First-principles data

rev-vdW-DF2 run on low-cristobalite SiO₂(101) (single-silanol coverage: 4.9 nm⁻²), band of the Si-O stretch of OH bonded to Si (mixed with the bend of OH bonded to Si; motion of the slab's own bonds; the lower in wavenumber of 2 such; 7 modes per cell), 1.6 nm² supercell (remark: not checked against measurements) finished: infrared intensity per cell for polarization perpendicular to the surface = 7.3 km/mol
HSE06 + Boltzmann transport with a constant relaxation time run on CsCl-type AuMg, cell and coordinates from the r²SCAN meta-GGA (remark: the same calculation in r2SCAN missed its lab check on Hall coefficients for a constant mean free path) finished: ordinary Hall coefficient R0 in the weak-field limit at 295 K (negative for electron-like carriers) = -0.437 ×10⁻¹⁰ m³/C
r2SCAN run on amorphous gallium zinc oxide (Ga:Zn = 1:2 in atomic ratio) with interstitial hydrogen, in charge state 0, bonded as H–O(Ga)(Zn)2 with O–Ga 1.91 Å and O–Zn 1.99, 2.46 Å, next O 2.46 Å from H (remark: a learned potential made the glass) finished: r(O–H) = 0.977 angstrom, H Bader charge = 0.57 e
ωB97M-V//ωB97X-D3(BJ) run on gaseous CrBr4⁻, anion of: chromium tetrabromide finished: multiplicity of the most stable spin state = 4